Computed values

Formula & Space group & System & Functional & Result & experimental value \\
\hline
monoclinic Ni$_{3}$Al$_{5}$ & C2/m, no. 12 & - & PBEsol & lattice parameter along the a axis 9.320 Å; unit cell dimension b 5.417 Å; length of lattice vector c 4.398 Å & - \\
rhombohedral CdHgSTe & R3m, no. 160 & Ag$_\text{Cd}$, site fraction 1/7 & PBEsol & lattice parameter along the a axis 4.320 Å; length of lattice vector c 21.66 Å; average bond length at the dopant site (4 nearest neighbors) 2.630 Å; volumetric strain based on volume per atom -1.179 % & - \\
monoclinic TaNbO$_{5}$ & Pm, no. 6 & - & PBEsol & lattice parameter along the a axis 3.840 Å; unit cell dimension b 3.856 Å; length of lattice vector c 6.774 Å & - \\
fluorite-type nickel disilicide & - & As$_\text{Si}$, site fraction 1/16 & PBE & lattice parameter along the a axis 5.477 Å; average bond length at the dopant site (4 nearest neighbors) 2.427 Å; volumetric strain based on volume per atom 1.872 % & - \\
trigonal In$_{4}$Ga$_{2}$PAs$_{5}$ & P3m1, no. 156 & Si$_\text{As}$ (site 2 of 5), site fraction 1/15 & PBEsol & lattice parameter along the a axis 4.170 Å; length of lattice vector c 20.56 Å; average bond length at the dopant site (4 nearest neighbors) 2.541 Å; volumetric strain based on volume per atom -0.330 % & - \\
AuSn2 & Fm-3m & - & PBEsol & lattice parameter along the a axis 6.678 Å; mass per unit volume 9.689 g cm⁻³; mean distance to the closest neighbouring atom 2.892 Å; min. internuclear distance 2.892 Å & AuSn2 (ε, orthorhombic, Pbca): density 10.07 g/cm³ \\
NbMoS3Se & P3m1 & As substituting for Se, 1 in 4 & PBE+D3(BJ) & lattice parameter along the a axis 3.223 Å; length of lattice vector c 12.27 Å; average bond length at the dopant site (3 nearest neighbors) 2.708 Å; volumetric strain based on volume per atom -0.721 % & - \\
MoSiC2 & P3m1 & Ga substituting for Si (site 2 of 2), 1 in 8 & PBEsol & lattice parameter along the a axis 3.123 Å; length of lattice vector c 10.92 Å; average bond length at the dopant site (4 nearest neighbors) 2.020 Å; volumetric strain based on volume per atom 1.148 % & - \\
trigonal GaAlInP$_{3}$ & P3m1, no. 156 & - & PBEsol & lattice parameter along the a axis 3.956 Å; length of lattice vector c 9.705 Å; mass per unit volume 3.844 g cm⁻³; mean distance to the closest neighbouring atom 2.385 Å; min. internuclear distance 2.346 Å & - \\
rhombohedral lithium chloride & R-3m, no. 166 & Pb$_\text{Li}$, doped at 1 in 16, biaxially strained by +1% in the (111) plane & PBEsol & lattice parameter along the a axis 3.614 Å; length of lattice vector c 9.323 Å; average bond length at the dopant site (6 nearest neighbors) 2.888 Å; volumetric strain based on volume per atom 6.390 % & - \\
monoclinic MgSnO$_{2}$ & P2$_{1}$/m, no. 11 & - & PBEsol & lattice parameter along the a axis 4.979 Å; unit cell dimension b 3.508 Å; length of lattice vector c 7.463 Å; mass per unit volume 4.577 g cm⁻³; mean distance to the closest neighbouring atom 2.036 Å; conventional-cell β 103.1 deg & - \\
IrAgSi2 & Pmn21 & Co substituting for Ir, 25% Co & PBEsol & lattice parameter along the a axis 3.526 Å; unit cell dimension b 5.549 Å; length of lattice vector c 6.040 Å; average bond length at the dopant site (10 nearest neighbors) 2.602 Å; volumetric strain based on volume per atom -2.255 % & - \\